Calculated properties

1. GaAlSbBi (P3m1), +0.75% biaxial strain in the (0001) plane, indexed on the ordered cell: GGA-PBE lattice parameter a 4.494 Å, cell length c 7.337 Å
2. 2H-WSSe (P6_3mc), two-dimensional crystal, 1-layer-thick film: LDA (VWN) hole eff. mass (directional harmonic avg.) 0.472 m₀
3. cuprite red copper oxide, Mg atom occupying a Cu lattice site, 25% Mg doping: HSE calculated largest E_g near the Fermi energy 1.149 eV, calculated E_LUMO − E_HOMO 0.000 eV [experimental value: undoped Cu2O (Pn-3m): band gap = 2.17 eV]
4. L12 Ni3Fe (Pm-3m), (111) surface, 8.2 Å film: GGA-PBEsol magnetization M 1.22 μ_B/atom